Computed values

## o-HfO2 (Pca21, orthorhombic), pair made of fluorine on the oxygen site and carbon on the oxygen site, charge +1, at a 3-fold site of O, C1 symmetry
RPBE at r²SCAN's lattice results
remark: the structure may be metastable in r2SCAN
defect bond length d_C-O from a single-k-point calculation in the 96-site supercell: 1.629 Å
mean F–Hf distance over 2 neighbors of the defect F atom in a 96-site cell with one k-point: 2.176 Å

## hydroxylated monoclinic ZrO2(-111) surface (4.5 bridging OH/nm²), C atom (bonded to O and Ru; one of 2 alike) of intact adsorbed RuCpEt(CO)2, coverage 0.75 per nm²
r²SCAN+rVV10 results
r(C-O): 1.16 Å
r(C-Ru): 1.84 Å
height above the topmost non-hydrogen atom of the adsorbate-free surface: 1.6 Å